Computed values

Q: What does PBEsol on r²SCAN geometries give for Ag substituting for Ru at the (10-11) coherent twin boundary in Ru [P6₃/mmc] (remark: not checked against measurements)?
A: The segregation energy (on the tighter site in the fault plane, negative if bound) is -0.070 eV and the segregation energy (on the lowest site near the fault, negative if bound) is -0.182 eV.

Q: What does r²SCAN give for Hf on Si's site at the coherent twin boundary on (111) in SiC [F-43m] (a rotation twin, charge 0) (remark: not checked against measurements)?
A: The segregation energy (on the site nearest the fault plane, negative if bound) is 0.025 eV, the segregation energy (on the lowest site near the fault, negative if bound) is -0.183 eV and the change in the fault energy per 1% of sites (estimated for a dilute random solution) is -2.0 mJ/m².